hydroxylated rutile SnO2(110), with 4.7 terminal OH and 4.7 bridging OH per nm², C atom (in CHO2; bonded to H and 2 O) of the adsorbed product of the step OH* + HCOOH → O2CH* + H2O, coverage 0.78 per nm² / r2SCAN ΔSCF on r2SCAN+rVV10 geometries (remark: not checked against measurements; the product may have lower forms) / initial-state C 1s core-level shift vs. C bonded to H and 2 O in gas-phase HCOOH: 0.13 eV